Calculations on orthorhombic intermetallic YCrFe11 in Imm2 with r2SCAN yield a Cr–Fe nearest-neighbor distance of 2.36 Å, a nearest-neighbour Fe–Fe distance of 2.39 Å and an Y–Fe nearest-neighbor distance of 2.99 Å.

With r2SCAN, we obtain for tetragonal intermetallic LaIr2Al2 in I4/mmm an Ir–Al nearest-neighbor distance of 2.45 Å and a La–Ir nearest-neighbor distance of 3.34 Å.

Calculations on monoclinic platinum gold antimonide PtAuSb in C2/m with r2SCAN yield a Pt–Sb nearest-neighbor distance of 2.66 Å and a Pt–Au nearest-neighbor distance of 2.80 Å.

Calculations on cubic intermetallic NdPdBi in F-43m with r²SCAN+rVV10 yield a Nd–Pd nearest-neighbor distance of 2.94 Å and a Pd–Bi nearest-neighbor distance of 2.94 Å.

With r2SCAN, we obtain for Ag4Au2Bi3 in C2/m a nearest-neighbour Ag–Ag distance of 2.83 Å, an Ag–Au nearest-neighbor distance of 2.86 Å, an Au–Bi nearest-neighbor distance of 2.92 Å and an Ag–Bi nearest-neighbor distance of 3.04 Å.

With r²SCAN+rVV10, we obtain for monoclinic intermetallic Mg2InBi in P21/m a Mg–Bi nearest-neighbor distance of 3.08 Å and a Mg–In nearest-neighbor distance of 3.10 Å.

With r²SCAN+rVV10, we obtain for NpPo in R-3m a Np–Po nearest-neighbor distance of 3.23 Å.

Calculations on Zr2MnIr in P4/mmm with r2SCAN yield a Zr–Ir nearest-neighbor distance of 2.85 Å and a Zr–Mn nearest-neighbor distance of 2.90 Å.

With r2SCAN, we obtain for cubic francium sodium rhodium fluoride Fr2NaRhF6 in Fm-3m a Rh–F nearest-neighbor distance of 2.01 Å, a Na–F nearest-neighbor distance of 2.43 Å and a Fr–F nearest-neighbor distance of 3.14 Å.

Calculations on rhombohedral sodium copper fluoride Na6CuF12 in R-3 with r2SCAN yield a Cu–F nearest-neighbor distance of 1.89 Å, a nearest-neighbour F–F distance of 1.98 Å and a Na–F nearest-neighbor distance of 2.25 Å.

With r2SCAN, we obtain for orthorhombic intermetallic Ba12SrAu5 in Immm a nearest-neighbour Au–Au distance of 3.00 Å, a Ba–Au nearest-neighbor distance of 3.23 Å and a Ba–Sr nearest-neighbor distance of 4.26 Å.

Calculations on Pt3Bi2 in Ibam with r2SCAN yield a Pt–Bi nearest-neighbor distance of 2.70 Å and a nearest-neighbour Pt–Pt distance of 2.74 Å.

Calculations on Ca3Np2PuN6 in C2/m with r2SCAN yield a Np–N nearest-neighbor distance of 2.33 Å, a Pu–N nearest-neighbor distance of 2.40 Å and a Ca–N nearest-neighbor distance of 2.56 Å.

Calculations on monoclinic barium indium telluride BaInTe2 in P21/c with r²SCAN+rVV10 yield an In–Te nearest-neighbor distance of 2.93 Å and a Ba–Te nearest-neighbor distance of 3.45 Å.

Calculations on AcNpN3 in R-3c with r2SCAN yield a Np–N nearest-neighbor distance of 2.16 Å and an Ac–N nearest-neighbor distance of 2.68 Å.

With r2SCAN, we obtain for tetragonal intermetallic Ba3SrGa in P42/mnm a nearest-neighbour Ga–Ga distance of 2.60 Å, a Ba–Ga nearest-neighbor distance of 3.48 Å and a Sr–Ga nearest-neighbor distance of 3.55 Å.

With r2SCAN, we obtain for tetragonal calcium copper rhodium fluoride CaCuRhF6 in P42nm a Rh–F nearest-neighbor distance of 2.02 Å, a Cu–F nearest-neighbor distance of 2.11 Å and a Ca–F nearest-neighbor distance of 2.22 Å.

Calculations on monoclinic barium technetium bromide BaTcBr6 in C2/m with r²SCAN+rVV10 yield a Tc–Br nearest-neighbor distance of 2.50 Å and a Ba–Br nearest-neighbor distance of 3.46 Å.

Calculations on Sc2Cu4As5 in I4/mmm with r2SCAN yield a Cu–As nearest-neighbor distance of 2.47 Å, a nearest-neighbour As–As distance of 2.67 Å and a Sc–As nearest-neighbor distance of 2.84 Å.

Calculations on tetragonal Y3Ni4B4N3 in I4/mmm with r2SCAN yield a B–N nearest-neighbor distance of 1.45 Å, a Ni–B nearest-neighbor distance of 2.08 Å and an Y–N nearest-neighbor distance of 2.36 Å.

With r²SCAN+U, we obtain for MnZrV2O6 in P1 a V–O nearest-neighbor distance of 1.95 Å, a Zr–O nearest-neighbor distance of 2.03 Å and a Mn–O nearest-neighbor distance of 2.10 Å.

Calculations on orthorhombic vanadium molybdenum silicide VMo2Si in Ama2 with r2SCAN yield a V–Mo nearest-neighbor distance of 2.38 Å, a nearest-neighbour Mo–Mo distance of 2.43 Å and a V–Si nearest-neighbor distance of 2.64 Å.

Calculations on trigonal cesium strontium magnesium hydride Cs3SrMg2H9 in P-3m1 with r2SCAN yield a Mg–H nearest-neighbor distance of 1.99 Å, a Sr–H nearest-neighbor distance of 2.44 Å and a Cs–H nearest-neighbor distance of 3.07 Å.

Calculations on monoclinic CaGeVO5 in C2/c with r²SCAN+U yield a Ge–O nearest-neighbor distance of 1.75 Å, a V–O nearest-neighbor distance of 1.83 Å and a Ca–O nearest-neighbor distance of 2.38 Å.